Computed values

Formula  Symmetry  Method  Result
rhombohedral scandium sesquiselenide (Sc$_2$Se$_3$)  R$\bar{3}$m, No. 166  r²SCAN+rVV10  VB1–VB2 splitting 0.06 eV
tetragonal Ba$_2$CaCu$_2$MoO$_8$  P4/mmm, No. 123  r2SCAN meta-GGA  calculated E$_g$ 0.0 eV
ZrIrSi2  Cmcm  r2SCAN meta-GGA  real part of the relative permittivity at 633 nm 0.52; ε″(633 nm) 15
monoclinic CoTiF$_6$  C2/m, No. 12  HSE06 hybrid DFT  calculated min. direct gap 3.92 eV
monoclinic C$_5$H$_8$O$_7$P$_2$S$_2$  C2/c, No. 15  r²SCAN+rVV10  VB1–VB2 splitting 0.30 eV
orthorhombic NbFeRuIr  Pmmm, No. 47  r2SCAN meta-GGA  interband contribution to ε$_2$ at 0.5 eV 75; interband contribution to ε$_2$ at 0.75 eV 58; interband contribution to ε$_2$ at 1 eV 45; interband contribution to ε$_2$ at 1.25 eV 36; interband contribution to ε$_2$ at 1.5 eV 31; interband contribution to ε$_2$ at 2 eV 38
triclinic C$_{14}$H$_{18}$F$_6$N$_2$O$_2$  P$\bar{1}$, No. 2  r²SCAN+rVV10 shifted to the HSE06 gap  refractive index (589 nm, nearly ⊥ ab plane) 1.53; n(589 nm) at 12° from the a axis 1.57; refractive index at 589 nm in a direction 6° from the b axis 1.69
CsRbSe5  Cm  r2SCAN meta-GGA  band gap E$_g$ neglecting spin-orbit coupling (r2SCAN) 1.16 eV